{"formula": "monoclinic (P21/c) ZrO2 with Y on 12.5% of the cation sites and F on 6.25% of the anion sites", "case": "stress-free, one quasi-random Zr28Y4O60F4 cell", "xc": "r2SCAN+rVV10", "remark": "not checked against measurements", "calculated band gap (counting any defect levels) [eV]": 4.29}
{"formula": "zircon-type hafnium(IV) silicate", "case": "silicon–oxygen divacancy, charge -1, spin 1/2, about C1 symmetry, nucleus: Si with 4 O at 1.62 to 1.63 Å, 3.74 Å from the atom with the most spin", "xc": "PBEsol on HSE06 geometries", "remark": "this charge is never the stable one; the isotropic part lacks core polarization", "isotropic ²⁹Si hyperfine coupling a [MHz]": -27.8, "axial ²⁹Si hyperfine coupling b (A∥ = a + 2b) [MHz]": -3.13}
{"formula": "the gas-phase reaction B(NEt2)3 → B(NHEt)(NEt2)2 + C2H4", "xc": "transition-state theory on r2SCAN-D4//PBE0-D3(BJ)", "remark": "not checked against measurements", "log10 of the high-pressure rate constant in s⁻¹ (200 °C)": -18.2, "log10 of the high-pressure rate constant in s⁻¹ (300 °C)": -12.6, "log10 of the high-pressure rate constant in s⁻¹ (400 °C)": -8.6}
{"formula": "the reaction CH2C* → CH2* + C* on Ir(111)", "xc": "rev-vdW-DF2", "remark": "not checked against measurements", "reaction energy (each species adsorbed separately) [eV]": 0.69}
{"formula": "polar orthorhombic (Pca21) Hf0.5Zr0.5O2 with Ce on 12.5% of the cation sites", "case": "(001) film at 0% biaxial strain, one quasi-random Hf14Zr14Ce4O64 cell, single domain, axis 1 the long one and 3 along the polarization as counted from fluorite", "xc": "r²SCAN", "remark": "not checked against measurements", "piezoelectric constant e33 [C/m²]": -1.45, "piezoelectric constant e31 [C/m²]": -1.76, "piezoelectric constant e32 [C/m²]": -1.55, "piezoelectric constant e15 [C/m²]": -0.23, "piezoelectric constant e24 [C/m²]": 0.66}
{"formula": "bare molybdenum(110)", "case": "TaCl5 adsorbed, 1.12 nm² surface unit cell, gas-phase pressure of 10 Pa", "xc": "transition-state theory on r2SCAN+rVV10", "log10 of the equilibrium fractional coverage by the intact molecule, ignoring reactions (250 °C)": 0.0}
{"formula": "Cd-doped polar orthorhombic ZrO2 (Pca2₁) with Cd on 9.38% of cation sites and charge-compensating vacancies on 4.69% of O sites", "case": "cell and ions relaxed to zero stress, single Zr29Cd3O61 SQS cell, single-domain state, 1 along the long axis, 3 along P measured from the fluorite phase", "xc": "r2SCAN+rVV10", "remark": "not checked against measurements; the polar phase is strongly distorted", "elastic constant C11 [GPa]": 284, "elastic constant C22 [GPa]": 369, "elastic constant C33 [GPa]": 369, "elastic constant C23 [GPa]": 138, "elastic constant C13 [GPa]": 102, "elastic constant C12 [GPa]": 130}
{"formula": "MgCu2-type CaAl2", "xc": "PBEsol + Boltzmann transport", "remark": "the same calculation in r2SCAN missed its lab check", "phonon-limited resistivity at 295 K [μΩ cm]": 10.2, "phonon-limited resistivity at 373 K [μΩ cm]": 13.4, "phonon-limited resistivity at 673 K [μΩ cm]": 25.5}
{"formula": "a single Ru adatom at a B step (with a triangular microfacet) of fcc Co(111)", "xc": "transition-state theory on RPBE", "remark": "the same calculation in r2SCAN+rVV10 missed its lab check on barriers; the prefactor is assumed, and may be tenfold off", "rate per path of descending the step by exchange (25 °C) [s⁻¹]": 3.4e+09, "rate per path of descending the step by exchange (100 °C) [s⁻¹]": 1.2e+10, "rate per path of descending the step by exchange (250 °C) [s⁻¹]": 5.3e+10}
{"formula": "gas-phase reaction [V(OiPr)4]2 → 2 V(OiPr)4", "xc": "a collision-limit estimate on ωB97M-V//PBE0-D3(BJ)", "remark": "not checked against measurements; a ground state's spin is unsure", "log10 of an upper bound on the high-pressure rate constant in s⁻¹ (200 °C)": 10.9, "log10 of an upper bound on the high-pressure rate constant in s⁻¹ (300 °C)": 12.8}
{"formula": "gaseous ZrCl(NH2)3⁺", "case": "doublet, cation of: triamidochlorozirconium", "xc": "ωB97X-D3(BJ)", "lowest Hirshfeld spin population on one amido ligand": 0.02, "highest Hirshfeld spin population on one amido ligand": 0.89}
{"formula": "substitutional N at the O site in low-density amorphous InGaZnO4 (ρ = 4.75 g/cm³)", "case": "at EF = E_CBM, against ½N2 and ½O2", "xc": "HISS", "remark": "a learned potential made the glass; not checked against measurements, and a related check on crystals missed", "standard deviation over sites of the formation energy (charge +1) [eV]": 0.53, "standard deviation over sites of the formation energy (charge -1) [eV]": 0.31}
{"formula": "isolated slab with 6 metal-atom layers built from bulk ferroelectric Pca21 HfO2 in the (010) orientation", "case": "clean (1×2) slab, [001] polar axis", "xc": "r2SCAN+rVV10", "remark": "not checked against measurements", "surface energy (mean of both faces) [J/m²]": 2.33, "energy relative to the bulk monoclinic (P21/c) phase [meV per cation]": 682.8, "energy of the crystal that it was cut from relative to the bulk monoclinic (P21/c) phase [meV per cation]": 44.8, "magnitude of the difference between its faces' vacuum levels [eV]": 0.00}
{"formula": "amorphous Si3N4 with 4.3 NH2 and 4.3 NH per nm²", "case": "etch step (*N)3SiF + HF(g) + H2O(g) → (*N)2SiF2 + *NH + H2O(g) (HF breaking the Si-N back bond, with H2O as the proton's relay), Si site with initial d(Si–F) = 1.59 Å and d(Si–N) = 1.73, 1.76, 1.78 Å, 1.16 nm² supercell", "xc": "transition-state theory on HSE06-D3(BJ)//r2SCAN+rVV10", "remark": "r2SCAN+rVV10 missed its lab check on barriers; its edge-sharing tetrahedra may be unusually reactive; one patch of a glass that a learned potential made; one site of one small amorphous model; the surface is metastable, as it has a lower form", "log10 of the rate constant of crossing the barrier in s⁻¹ (from the adsorbed state, 25 °C)": -9.9, "log10 of the rate constant of crossing the barrier in s⁻¹ (from the adsorbed state, 250 °C)": 0.0, "log10 of the rate constant of crossing the barrier in s⁻¹ (from the adsorbed state, 600 °C)": 5.2}
{"formula": "TiN (100), bare", "case": "RuO4 adsorbed on a full inhibitor layer of ethanethiol (bound by EtSH → C2H5S* + ½ H2; 5.0 per nm²), in-plane cell area 1.78 nm²", "xc": "transition-state theory on r2SCAN+rVV10", "remark": "not checked against measurements; the adsorbed precursor is ionized, so this holds only at about one per cell; with estimated vibrations", "Arrhenius activation energy of molecular desorption (250 °C) [eV]": 0.61, "log10 of the prefactor of molecular desorption in s⁻¹ (250 °C)": 15.4, "log10 of the rate constant of molecular desorption in s⁻¹ (150 °C)": 8.1, "log10 of the rate constant of molecular desorption in s⁻¹ (250 °C)": 9.6, "log10 of the rate constant of molecular desorption in s⁻¹ (350 °C)": 10.5}
{"formula": "α-cristobalite SiO2(101) with 4.9 single silanols per nm²", "case": "band of the symmetric C-H stretch of CH3 bonded to Si (2 modes per cell) at the reacting site after the step O-H* + SiMe2(NMe2)2 → O-SiMe2(NMe2)* + HNMe2, 1.6 nm² cell", "xc": "GGA-PBEsol", "remark": "the product may have lower forms", "mean length of the stretching bonds [Å]": 1.104}
{"formula": "Al6Re", "sg": "Cmcm", "case": "Al-Re divacancy", "xc": "RPBE", "remark": "not checked against measurements; may depend on the cell's size", "binding energy (positive if they attract) (Al vacancy and Re vacancy) [eV]": 0.43}
{"formula": "gas-phase reaction [InCl2(NH2)]2 → 2 InCl2(NH2)", "xc": "a collision-limit estimate on PBE0-D3(BJ)", "remark": "not checked against measurements", "log10 of an upper bound on the high-pressure rate constant in s⁻¹ (200 °C)": -5.1, "log10 of an upper bound on the high-pressure rate constant in s⁻¹ (300 °C)": -0.5, "log10 of an upper bound on the high-pressure rate constant in s⁻¹ (400 °C)": 2.8}
{"formula": "Si-terminated TaSi2(10-12) with one Ta atom 3.3 Å below the surface replaced by N", "case": "N shifts off the site during geometry optimization", "xc": "BEEF-vdW on rescaled rev-vdW-DF2 geometries", "remark": "the same calculation in rev-vdW-DF2 missed its lab check on pure metals", "substitution energy (N taken from gaseous NH3 minus 3/2 H2, Ta returned to solid Ta) [eV]": 4.42, "segregation energy (from the like site 4.2 Å deep, negative if this site is favored) [eV]": -0.74}
{"formula": "H adsorbed on free-standing single-layer MoSi2N4", "xc": "HSE", "remark": "depends on the cell's size; not checked against measurements", "formation energy when neutral (from H2 gas) [eV]": 1.83}
{"formula": "one Nb atom on free-standing monolayer h-BN with a divacancy", "case": "where it lands", "xc": "r2SCAN+rVV10", "remark": "this method missed its lab check", "distance from the sheet's mid-plane [Å]": 1.08}
{"formula": "gallium mononitride (GaN)", "case": "substitutional Pt impurity at the Ga site, defect conc. 1E20/cm³, zero charge, 3 unpaired e⁻", "xc": "HSE06 (partly with r2SCAN force constants) + T-matrix and Boltzmann transport", "remark": "the same calculation in r2SCAN missed its lab check; leaves out scattering by the defect's spin or reorientation", "mean phonon-defect scattering rate (1 THz) [ns⁻¹]": 0.28, "mean phonon-defect scattering rate (1.5 THz) [ns⁻¹]": 3.3, "mean phonon-defect scattering rate (2 THz) [ns⁻¹]": 85, "mean phonon-defect scattering rate (3 THz) [ns⁻¹]": 59, "mean phonon-defect scattering rate (4 THz) [ns⁻¹]": 33, "mean phonon-defect scattering rate (6 THz) [ns⁻¹]": 50}
{"formula": "SiH2(NMe2)2 adsorbed on Ru(0001), with a quarter layer of O in hcp hollows (2×2)", "case": "coverage 0.99 per nm², reacted: split into SiC4H12N2 (on O and Ru) and 2 × H (on Ru), 2 Si-H bonds opened", "xc": "r2SCAN+rVV10", "remark": "not checked against measurements; other products may be lower", "reactive adsorption energy from the gas (negative if exothermic) [eV]": -3.51}
{"formula": "cubic gallium monophosphide (GaP)", "sg": "F-43m", "case": "H interstitial at a (110) APB, after sliding along the fault plane away from the ideal configuration, defect charge +1, its most favorable bulk site taken as zero", "xc": "PBEsol on rescaled r2SCAN geometries (VASP)", "remark": "not checked against measurements", "site energy (0.0 Å from the fault's middle, beside 2 Ga) [eV]": -0.587}
{"formula": "cubic tantalum(IV) carbide (TaC)", "sg": "Fm-3m", "case": "substitutional Ti impurity at the Ta site", "xc": "PBEsol on r2SCAN geometries", "remark": "not checked against measurements", "solution energy (against bulk Ti and bulk Ta) [eV]": -0.93}
{"formula": "wurtzite Zn0.67Mg0.33O containing 16.7 at.% beryllium relative to total cations", "case": "no applied stress, one quasirandom Zn24Mg16Be8O48 supercell, lowest-energy route found for polarity inversion of 48 f.u., path unconstrained", "xc": "GGA-PBEsol", "remark": "not checked against measurements", "switching barrier [meV per formula unit]": 41.8}
{"formula": "aqueous cleavage of the Hf-N bond of Hf(NH2)3-NHHf(NH2)3 (a cluster model of a nitrogen-rich nitride of Hf) by water", "case": "hydrolysis in pure water, 3 additional explicit water molecules", "xc": "ωB97M-V/C-PCM//B3LYP-D4", "remark": "this method missed its lab check; includes the metal's uptake of water; the metal may hold too few waters; forms with a further bridge, which can be much lower, were left out", "Gibbs energy of the reactant complex relative to the separated reactants (25 °C) [kJ/mol]": -377.2, "Gibbs energy of the transition state relative to the separated reactants (Hf-N breaks, 25 °C) [kJ/mol]": -312.9, "Gibbs energy of the product complex relative to the separated reactants (25 °C) [kJ/mol]": -323.9}
{"formula": "the gas-phase dissociative electron attachment e⁻ + CF2Br2 → CFBr2⁻ + F", "xc": "B2GP-PLYP-D3(BJ)//ωB97X-D3(BJ)", "remark": "not checked against measurements", "thermochemical threshold energy at 0 K [eV]": 2.46}
{"formula": "amorphous In-Ga-Zn-O (In:Ga:Zn = 1:3:6)", "case": "Zn atom (bonded to 4 O at 1.90 to 2.07 Å), melt-quench model no. 3, without defects", "xc": "r²SCAN", "remark": "such values missed their lab check; a learned potential made the glass", "quadrupole coupling C_Q of ⁶⁷Zn [MHz]": 22.0, "field-gradient asymmetry η": 0.57}
{"formula": "monolayer SnSe (SnS type)", "case": "+4% zigzag strain, transverse lattice parameter fixed, optimized from a polar starting geometry", "xc": "DFT-LDA", "remark": "not checked against measurements; the polar form is unstable; another form is lower than the polar one", "valence band maximum relative to the vacuum above [eV]": -4.444, "conduction band minimum relative to the vacuum above [eV]": -3.957}
{"formula": "gas-phase reaction Hf(CH2SiMe3)Cl3 → HfCl3 + CH2SiMe3", "xc": "a collision-limit estimate on ωB97M-V//PBE0-D3(BJ)", "remark": "not checked against measurements", "log10 of an upper bound on the high-pressure rate constant in s⁻¹ (200 °C)": -17.6, "log10 of an upper bound on the high-pressure rate constant in s⁻¹ (300 °C)": -11.1, "log10 of an upper bound on the high-pressure rate constant in s⁻¹ (400 °C)": -6.5}
{"formula": "gaseous Al2(dmae)2Cl4", "case": "from the crystal with space group P21/c, 2 formula units per primitive cell, hypothetical packing copied from the Ga analogue", "xc": "rev-vdW-DF2", "dipole moment [D]": 0.00, "lowest harmonic wavenumber [cm-1]": 16, "mean Al-Cl bond length [Å]": 2.168, "mean Al-O bond length [Å]": 1.869, "mean Al-N bond length [Å]": 2.131}